Simulation summary

orthorhombic lanthanum silver silicide LaAgSi2 [Cmcm] was studied in r2SCAN, where its bulk modulus B equals 93 GPa.

orthorhombic Ca3RhZn intermetallic [Pmmn] was studied in r2SCAN, where its bulk modulus B equals 32 GPa.

Within r2SCAN+rVV10, AgGa2AsSe2 [I-4m2] is found to have a bulk modulus B of 64 GPa.

V2Ni9Pd [P4/mmm] was studied in r2SCAN, where its bulk modulus B equals 224 GPa.

orthorhombic yttrium cobalt phosphide YCo5P3 [Pnma] was studied in r2SCAN, where its bulk modulus B equals 197 GPa.

Within r2SCAN, ScPtCuSn [F-43m] is found to have a bulk modulus B of 137 GPa.

hexagonal BaPdAl9 intermetallic [P6_3/mmc] was studied in r2SCAN, where its bulk modulus B equals 75 GPa.

NH4H2PO3 [P21/c] was studied in r2SCAN+rVV10, where its bulk modulus B equals 20 GPa.